DFT results

Calculations on Tl2HgSiSe4 (space group I-42m) with DFT (r2SCAN) yield a length of lattice vector a of 8.080 Å, a lattice parameter c of 6.791 Å, a crystal density of 7.140 g/cm³, an average nearest-neighbor distance ⟨d_NN⟩ of 2.612 Å and a smallest interatomic separation of 2.301 Å. Experiment gives it a = 8.003, c = 6.688 Å (tetragonal) and a density of 7.39 g/cm³ (tetragonal, X-ray density).
Calculations on Ge incorporated on the Si sublattice in Sc4Si3 (space group I-43d) (1 out of 12) with DFT (r2SCAN) yield a length of lattice vector a of 8.195 Å, an average distance from the impurity site to the 8 nearest atoms of 2.850 Å and a volume change per atom of 0.221 %.
Calculations on Y2Rh2Zn (space group C2/c) with DFT (r2SCAN) yield a length of lattice vector a of 10.12 Å, a unit-cell edge length b of 5.353 Å, a lattice parameter c of 7.655 Å, a crystal density of 7.502 g/cm³, an average nearest-neighbor distance ⟨d_NN⟩ of 2.675 Å and a lattice parameter β (conventional cell) of 106.5 °.
With hybrid DFT (HSE06), we obtain for F incorporated on the O sublattice (site 2 of 2) in NaFeO2 (space group Pc) (1 out of 16) a length of lattice vector a of 5.800 Å, a unit-cell edge length b of 7.076 Å, a lattice parameter c of 5.425 Å and a volume change per atom of 2.023 %.
Calculations on NaInP (space group C2/m) with DFT (r2SCAN) yield a length of lattice vector a of 10.29 Å, a unit-cell edge length b of 4.119 Å and a lattice parameter c of 7.276 Å.
Calculations on Ir3Ni5Si8 (space group Cm) with DFT (r2SCAN) yield a length of lattice vector a of 11.71 Å, a unit-cell edge length b of 6.710 Å and a lattice parameter c of 5.248 Å.
Calculations on W substituting for Bi in Sc5Bi3S (space group P63/mcm) (5.56% W) with DFT (r2SCAN) yield a length of lattice vector a of 8.605 Å, a lattice parameter c of 6.296 Å, an average distance from the impurity site to the 13 nearest atoms of 3.161 Å and a volume change per atom of -0.166 %.
With DFT (r2SCAN), we obtain for C incorporated on the Se sublattice (site 2 of 3) in wurtz-stannite Cu2CdSiSe4 (1 out of 16) a length of lattice vector a of 7.795 Å, a unit-cell edge length b of 6.768 Å, a lattice parameter c of 6.581 Å, an average distance from the impurity site to the 4 nearest atoms of 1.959 Å and a volume change per atom of -3.190 %.